First-principles data

gaseous AlFI2 (10 Pa in 100 Pa of N2) was studied in unimolecular rate theory on ωB97M-V//PBE0-D3(BJ) (remark: this method missed its lab check on main-group rates), where its lg(k_upper / s⁻¹) at 100 °C, one-step unimolecular decomposition, sum over channels equals -31.3, its lg(k_upper / s⁻¹) at 200 °C, one-step unimolecular decomposition, sum over channels equals -22.1, its lg(k_upper / s⁻¹) at 300 °C, one-step unimolecular decomposition, sum over channels equals -16.2 and its lg(k_upper / s⁻¹) at 400 °C, one-step unimolecular decomposition, sum over channels equals -12.1. gaseous SiFI3 (10 Pa in 100 Pa of N2) was studied in unimolecular rate theory on ωB97M-V//PBE0-D3(BJ) (remark: this method missed its lab check on main-group rates), where its lg(k_upper / s⁻¹) at 100 °C, one-step unimolecular decomposition, sum over channels equals -23.0, its lg(k_upper / s⁻¹) at 200 °C, one-step unimolecular decomposition, sum over channels equals -15.2, its lg(k_upper / s⁻¹) at 300 °C, one-step unimolecular decomposition, sum over channels equals -10.3, its lg(k_upper / s⁻¹) at 400 °C, one-step unimolecular decomposition, sum over channels equals -6.9 and its temperature giving an upper bound of 0.01 s⁻¹ on the total first-order rate constant for one-step unimolecular decomposition equals 635 °C. gaseous MoOF (10 Pa in 100 Pa of N2) was studied in unimolecular rate theory on ωB97M(2)//PBE0-D3(BJ) (remark: the same calculation in ωB97M-V missed its lab check on main-group rates), where its lg(k_upper / s⁻¹) at 100 °C, one-step unimolecular decomposition, sum over channels equals -72.1, its lg(k_upper / s⁻¹) at 200 °C, one-step unimolecular decomposition, sum over channels equals -54.8, its lg(k_upper / s⁻¹) at 300 °C, one-step unimolecular decomposition, sum over channels equals -43.6 and its lg(k_upper / s⁻¹) at 400 °C, one-step unimolecular decomposition, sum over channels equals -35.7. Within unimolecular rate theory on ωB97M(2)//PBE0-D3(BJ), gaseous Hhfac (10 Pa in 100 Pa of N2, Hhfac: hexafluoroacetylacetone (enol), hfac: hexafluoroacetylacetonate) (remark: the same calculation in ωB97M-V missed its lab check on main-group rates; faster routes may be missing) is found to have a lg(k_upper / s⁻¹) at 100 °C, one-step unimolecular decomposition, sum over channels of -32.3, a lg(k_upper / s⁻¹) at 200 °C, one-step unimolecular decomposition, sum over channels of -21.0, a lg(k_upper / s⁻¹) at 300 °C, one-step unimolecular decomposition, sum over channels of -13.7, a lg(k_upper / s⁻¹) at 400 °C, one-step unimolecular decomposition, sum over channels of -8.5 and a temperature giving an upper bound of 0.01 s⁻¹ on the total first-order rate constant for one-step unimolecular decomposition of 590 °C. gaseous Mo(CH2CHCH2)4 (10 Pa in 100 Pa of N2) was studied in unimolecular rate theory on ωB97M(2)//PBE0-D3(BJ) (remark: the same calculation in ωB97M-V missed its lab check on main-group rates; far from the other functionals), where its lg(k_upper / s⁻¹) at 100 °C, one-step unimolecular decomposition, sum over channels equals -11.4, its lg(k_upper / s⁻¹) at 200 °C, one-step unimolecular decomposition, sum over channels equals -4.4, its lg(k_upper / s⁻¹) at 300 °C, one-step unimolecular decomposition, sum over channels equals 0.2, its lg(k_upper / s⁻¹) at 400 °C, one-step unimolecular decomposition, sum over channels equals 3.4 and its temperature giving an upper bound of 0.01 s⁻¹ on the total first-order rate constant for one-step unimolecular decomposition equals 245 °C. Within unimolecular rate theory on r2SCAN-D4//PBE0-D3(BJ), gaseous Al(EtCp) (10 Pa in 100 Pa of N2) (remark: the same calculation in ωB97M-V missed its lab check on main-group rates) is found to have a lg(k_upper / s⁻¹) at 100 °C, one-step unimolecular decomposition, sum over channels of -19.6, a lg(k_upper / s⁻¹) at 200 °C, one-step unimolecular decomposition, sum over channels of -12.6, a lg(k_upper / s⁻¹) at 300 °C, one-step unimolecular decomposition, sum over channels of -7.9, a lg(k_upper / s⁻¹) at 400 °C, one-step unimolecular decomposition, sum over channels of -4.5 and a temperature giving an upper bound of 0.01 s⁻¹ on the total first-order rate constant for one-step unimolecular decomposition of 490 °C. Within unimolecular rate theory on ωB97M(2)//PBE0-D3(BJ), gaseous Ru(hfac)2(CO)2 (10 Pa in 100 Pa of N2, hfac: hexafluoroacetylacetonate) (remark: the same calculation in ωB97M-V missed its lab check on main-group rates) is found to have a lg(k_upper / s⁻¹) at 100 °C, one-step unimolecular decomposition, sum over channels of -7.2, a lg(k_upper / s⁻¹) at 200 °C, one-step unimolecular decomposition, sum over channels of -1.9, a lg(k_upper / s⁻¹) at 300 °C, one-step unimolecular decomposition, sum over channels of 1.6, a lg(k_upper / s⁻¹) at 400 °C, one-step unimolecular decomposition, sum over channels of 4.0 and a temperature giving an upper bound of 0.01 s⁻¹ on the total first-order rate constant for one-step unimolecular decomposition of 200 °C. gaseous NHCHCHNH (10 Pa in 100 Pa of N2) was studied in unimolecular rate theory on PBE0-D3(BJ) (remark: the same calculation in ωB97M-V missed its lab check on main-group rates; faster routes may be missing), where its lg(k_upper / s⁻¹) at 100 °C, one-step unimolecular decomposition, sum over channels equals -34.3, its lg(k_upper / s⁻¹) at 200 °C, one-step unimolecular decomposition, sum over channels equals -23.3, its lg(k_upper / s⁻¹) at 300 °C, one-step unimolecular decomposition, sum over channels equals -16.2, its lg(k_upper / s⁻¹) at 400 °C, one-step unimolecular decomposition, sum over channels equals -11.3 and its temperature giving an upper bound of 0.01 s⁻¹ on the total first-order rate constant for one-step unimolecular decomposition equals 760 °C. Within unimolecular rate theory on ωB97M(2)//PBE0-D3(BJ), gaseous Al(CH3)2I (10 Pa in 100 Pa of N2) (remark: the same calculation in ωB97M-V missed its lab check on main-group rates) is found to have a lg(k_upper / s⁻¹) at 100 °C, one-step unimolecular decomposition, sum over channels of -30.4, a lg(k_upper / s⁻¹) at 200 °C, one-step unimolecular decomposition, sum over channels of -20.1, a lg(k_upper / s⁻¹) at 300 °C, one-step unimolecular decomposition, sum over channels of -13.4, a lg(k_upper / s⁻¹) at 400 °C, one-step unimolecular decomposition, sum over channels of -8.8 and a temperature giving an upper bound of 0.01 s⁻¹ on the total first-order rate constant for one-step unimolecular decomposition of 630 °C. gaseous NiCp2 (10 Pa in 100 Pa of N2) was studied in unimolecular rate theory on ωB97M(2)//PBE0-D3(BJ) (remark: the same calculation in ωB97M-V missed its lab check on main-group rates), where its lg(k_upper / s⁻¹) at 100 °C, one-step unimolecular decomposition, sum over channels equals -30.6, its lg(k_upper / s⁻¹) at 200 °C, one-step unimolecular decomposition, sum over channels equals -19.8, its lg(k_upper / s⁻¹) at 300 °C, one-step unimolecular decomposition, sum over channels equals -12.8, its lg(k_upper / s⁻¹) at 400 °C, one-step unimolecular decomposition, sum over channels equals -7.9 and its temperature giving an upper bound of 0.01 s⁻¹ on the total first-order rate constant for one-step unimolecular decomposition equals 580 °C. gaseous BCl3 (10 Pa in 100 Pa of N2) was studied in unimolecular rate theory on PBE0-D3(BJ) (remark: the same calculation in ωB97M-V missed its lab check on main-group rates), where its lg(k_upper / s⁻¹) at 100 °C, one-step unimolecular decomposition, sum over channels equals -54.2, its lg(k_upper / s⁻¹) at 200 °C, one-step unimolecular decomposition, sum over channels equals -40.0, its lg(k_upper / s⁻¹) at 300 °C, one-step unimolecular decomposition, sum over channels equals -30.8 and its lg(k_upper / s⁻¹) at 400 °C, one-step unimolecular decomposition, sum over channels equals -24.5. gaseous Mo(PhEt)2 (10 Pa in 100 Pa of N2, PhEt: ethylbenzene) was studied in unimolecular rate theory on PBE0-D3(BJ) (remark: the same calculation in ωB97M-V missed its lab check on main-group rates), where its lg(k_upper / s⁻¹) at 100 °C, one-step unimolecular decomposition, sum over channels equals -23.5, its lg(k_upper / s⁻¹) at 200 °C, one-step unimolecular decomposition, sum over channels equals -14.3, its lg(k_upper / s⁻¹) at 300 °C, one-step unimolecular decomposition, sum over channels equals -8.4, its lg(k_upper / s⁻¹) at 400 °C, one-step unimolecular decomposition, sum over channels equals -4.1 and its temperature giving an upper bound of 0.01 s⁻¹ on the total first-order rate constant for one-step unimolecular decomposition equals 465 °C.